amorphous InGaZnO<sub>4</sub> generated with a cooling rate of 3 K/ps, In atom (with a share of the trapped electrons; neighbours O at 2.09, 2.22, 2.32 and 2.33 Å; nearest metal Zn at 2.49 Å; 3.37 Å from the defect) at interstitial H (charge -1; as a hydroxyl; nearest metals Ga at 2.3 Å, Zn at 2.5 Å, Zn at 2.6 Å, In at 3.0 Å and Zn at 3.1 Å) by r2SCAN (remark: such values missed their lab check, which had only other elements; a learned potential made the glass; it may ionize in a larger cell; metals trap two of the electrons, and in HSE06 such forms are almost never as stable as charge +1) => quadrupole coupling C_Q of ¹¹⁵In -496 MHz, field-gradient asymmetry η 0.48